Simulation summary

At the r2SCAN level, Y3RuCu (Pmmn) shows a shortest Ru–Cu distance of 2.56 Å and a shortest Y–Ru distance of 2.78 Å.